DFT results

r2SCAN+rVV10 run on ScZn2 (space group P6/mmm) finished: D_calc = 5.76 g/cm^3, formation energy with respect to competing phases = -31 meV per atom, energy of cohesion = 2.93 eV/atom, electronic DOS g(EF) = 0.55 per eV per atom